Calculated properties

Task: estimate the DFT-LDA result for rutile TiO2 with 2 Sc_Ti and 1 V_O per 8-f.u. cell ((110) film commensurately strained to a MoO2 substrate, minimum-energy configuration among those examined, Cm symmetry) (remark: not checked against measurements; for one orientation of the dopants; the film keeps a shear from its dopants' order).
Answer: imposed in-plane lattice strain via the basal cell edge (+ = tensile) 4.75 % and in-plane strain εc imposed through lattice constant c (tensile > 0) -8.77 %